First-principles data

Crystal	Space group	Case	Method	Remark	Result
reaction Rh(EtCp)(chd)(g) + 13/2 O3(g) → Rh(s) + C6H6(g) + 7 CO2(g) + 11/2 H2O(g)	-	chd: 1,3-cyclohexadiene	r2SCAN+rVV10//rev-vdW-DF2	this method missed its lab check, putting depositions too far uphill	reaction energy without zero-point or thermal corrections -52.03 eV; free energy of reaction, ΔGr, at 200 °C and a partial pressure of 1 bar for each gas -55.86 eV; free energy of reaction, ΔGr, at 300 °C and a partial pressure of 1 bar for each gas -56.71 eV; free energy of reaction, ΔGr, at 400 °C and a partial pressure of 1 bar for each gas -57.55 eV
gas-phase abstraction Mo((CH3)3CN)2Cl2 + CH3 → Mo((CH3)3CN)2Cl + CH3Cl	-	-	ωB97X-D3(BJ)	-	ΔS_rxn at 298 K and 1 bar 21.9 J/(mol K); ΔZPVE from reactants to products 16.3 kJ mol⁻¹
o-HfO2	No. 29	Zr_Hf–V_O, charge -1, spin 1/2, on the O site with 4 Hf at a mean 2.18 Å, about C1 symmetry, nucleus: Zr with 6 O at 2.10 to 2.42 Å, part of the defect and with the most spin	HSE06	hardly checked against measurements for such a metal; much of the isotropic part may be the PAW potential's error; the isotropic part is numerically unsure by about 3 MHz; the electron may be partly the host's own; the orbital term is left out, and may be large; the isotropic part lacks core polarization	isotropic component of the ⁹¹Zr hyperfine tensor 45.7 MHz
clean GaAs(111)A-(2×2) surface	-	reaction GaCl3(g) → GaCl2* + Cl* (dissociative adsorption; GaCl2 goes to the As atom and Cl to the Ga atom) at two bonded surface atoms (bare Ga and bare As), surface supercell of 1.66 nm²	r2SCAN+rVV10	-	R(Ga-As) in the transition-state geometry, new bond 2.40 Å; R(Cl-Ga) in the transition-state geometry, new bond 2.32 Å; R(Ga-Cl) in the transition-state geometry, bond broken 2.68 Å; lower bound on the size of the imaginary frequency along the reaction coordinate at the TS 71 1/cm
diffusion of the interstitial N along the coincidence interface of C54 TiSi2(001) with Ta-terminated WC-type TaN(0001)	-	TaN strained -1.2% and -1.8% to fit a 7:19 ratio of surface cells at 4.2° rotation, in the setting with a shortest and c longest	PBEsol	the same calculation in r2SCAN missed its lab check; an idealized interface; not relaxed in its magnetic state	migration energy along [110] 2.20 eV; Ea for in-plane migration perpendicular to [110] 2.20 eV; excess migration barrier over bulk for the easiest direction 1.39 eV; migration barrier in the easiest direction minus the bulk's, plus the segregation energy -1.00 eV
amorphous oxide of In and Ga in the atomic ratio 1:2	-	In atom (with a share of the trapped electrons; neighbours O at 2.06, 2.13, 2.15 and 2.45 Å; nearest metal Ga at 2.82 Å; 1.82 Å from the defect) at an O vacancy (charge 0; the missing O was bonded to 2 In and 2 Ga; nearest metals Ga at 1.5 Å, In at 1.8 Å, In at 2.2 Å, Ga at 2.5 Å and Ga at 3.7 Å)	HSE06 ΔSCF on r2SCAN geometries	not checked against measurements; a learned potential made the glass	In 3d XPS binding energy shift vs. the mean over In atoms in the defect-free film -0.05 eV
amorphous In-Ga-Zn oxide (In:Ga:Zn = 3:1:2)	-	In atom (bonded to 6 O; 3.97 Å from the defect) at an O vacancy with one H 3.3 Å away (charge -1; as H on metal; the missing O was bonded to 3 In and 1 Zn; the metals nearest to the vacant site are In at 1.7 Å, In at 2.1 Å, In at 2.5 Å, In at 2.7 Å and Zn at 3.7 Å)	HSE06 on r2SCAN geometries	such values missed their lab check, which had only other elements; a learned potential made the glass; it may ionize in a larger cell; metals trap two of the electrons, and in HSE06 such forms are almost never as stable as charge +1	¹¹⁵In C_Q -278 MHz
Sn_i in amorphous TiO2	-	for q = +4, averaged over cells with only the lowest-energy site of each counted	r²SCAN	this method missed its lab check; a learned potential made the glass	minimum interatomic distance to Sn 2.00 Å
NH2 adsorbed on Ge(100)-(2×1), with one SH and one H on each dimer, and every SH on the same side of the row	-	coverage 0.78 per nm², intact	r2SCAN+rVV10	at best metastable, as a reacted form is lower in r2SCAN+rVV10; a bond of the surface opens	minimum N-Ge distance between adsorbate N and surface Ge 1.88 Å; length of the shortest S-H···N H-bond, measured from the surface H atom to the acceptor 1.92 Å; largest change in N-H bond length on adsorption -0.010 Å
MgZnO2:Sb (space group Pmc2₁) with Sb substituting 12.5% of Mg, [Sb_Mg] = 2.6×10²¹ cm⁻³	-	ordered alloy host, neutral dopants in a periodic supercell, lattice fixed at undoped r2SCAN values, Cs site, without spin-orbit coupling	LAK on r2SCAN geometries	not checked against measurements; the host is distorted throughout the cell; another form is close in energy, and other methods may prefer it	computed mean energy of the second-lowest majority-spin in-gap impurity band relative to the VBM 2.96 eV; computed bottom of the second-lowest majority-spin impurity band in the gap above the valence band edge 2.89 eV; computed top of the second-lowest majority-spin impurity band in the gap above the valence band edge 3.03 eV; electron occupancy of the next-to-lowest majority-spin impurity band in the gap 100 %; Sb weight of the second-lowest majority-spin in-gap impurity band 51 %; site-projected weight on the neighbors of Sb (second in-gap impurity band from the bottom, majority spin) 29 %
SiO2(101) (α-cristobalite, 4.9 single silanols/nm²)	-	reaction O-AlMe2* + Me2NNH2 → O-AlMe(NHNMe2)* + CH4 (co-reactant's ligand exchange; following O-H* + AlMe3 → O-AlMe2* + CH4; the grafted Al is bonded to one O and one OH of the surface), simulation cell of area 1.63 nm²	r2SCAN+rVV10	-	change in zero-point energy from the adsorbed initial state to the transition state -0.10 eV; zero-point energy of the transition state relative to that of the isolated reactants -0.07 eV
SiH2Cl on Si-terminated NbSi2(10-12) with 16.9 Nb atoms per nm² preadsorbed	-	A = 1.53 nm²	r2SCAN+rVV10//rev-vdW-DF2	the same calculation in rev-vdW-DF2 missed its lab check on clean surfaces; the surface itself rearranges; the layer rearranges into a lower form than its reference; an adsorbed state may be short-lived; the layer is metastable	formation energy (gas-phase references: SiH4, HCl, H2) -3.19 eV; shift in adsorption energy vs. the clean surface (positive if weaker) -1.34 eV
initially bare Mo(110), then modified (added S: 3.6 per nm²)	-	recoil ejection of Mo from the surface, kick along the outward normal to the Mo atom, which has 10 Mo-Mo and 1 Mo-S bonds to the surface and lies 1.68 Å below the highest atom, 0.84 nm² cell at 0 K	r²SCAN	this method missed its lab check on differences between elements' cohesive energies	unrelaxed removal energy of neutral Mo (all atoms fixed) 7.43 eV
amorphous In-Ga-Zn-O (In:Ga:Zn = 3:1:1)	-	O atom (neighbours Zn at 1.91 Å (which has 4 O), In at 2.08 Å (5 O), In at 2.15 Å (5 O); 2.53 Å from the defect) at interstitial H (charge -1; as H on metal; nearest metals In at 1.9 Å, In at 2.2 Å, Ga at 2.8 Å, Zn at 2.9 Å and In at 2.9 Å)	r²SCAN	not checked against measurements; a learned potential made the glass; usually not the lowest form at this charge; without the cell's charged background, about 0.2 eV higher per unit of positive charge; with the core hole its sign may differ	O 1s BE shift (initial state only) vs. mean O BE of the defect-free film -0.47 eV; initial-state O 1s core-level shift (CLS) from the same atom's binding energy in the pristine structure -0.80 eV
reaction Co(CH3CH(CH3)NCHCNCH(CH3)CH3)(iPr-dad)* → Co(iPr-dad)* + CH3CH(CH3)NCHCNCH(CH3)CH3* on Co/Si-terminated CoSi2(110)	-	iPr-dad: 1,4-diisopropyl-1,4-diazabutadiene	RPBE//rev-vdW-DF2	-	activation energy (Ea) relative to the adsorbed reactant state 1.21 eV
amorphous oxide of Ga and Zn in the atomic ratio 1:1	-	Zn atom (bonded to 4 O at 1.95 to 2.01 Å), quenched structure 5, no defects	HSE06 on r2SCAN geometries	such values missed their lab check; a learned potential made the glass	zinc-67 quadrupolar coupling C_Q 32.8 MHz